Compound & Symmetry & Functional & Result \\
\hline
tetragonal CsAgMoS$_{4}$(310) surface & I$\bar{4}$, tetragonal & r²SCAN+rVV10 & surface energy 0.3 J/m2 \\
orthorhombic Mg$_{3}$IrO$_{5}$ & Pmmm, orthorhombic & DFT (r2SCAN) & largest atomic moment 0.39 μB; magnetisation 0.16 T; size of the spin polarisation at Fermi level 49 %; lead of parallel spins over the best other order 9 meV per magnetic atom \\
tetragonal Ta$_{5}$Co$_{2}$C$_{5}$ & I4/mmm, tetragonal & DFT (r2SCAN) & formation energy -0.5 eV/atom \\
cubic CdTe & Pm$\bar{3}$n, cubic & r²SCAN+rVV10 & net magnetic moment 0.0 μB/atom \\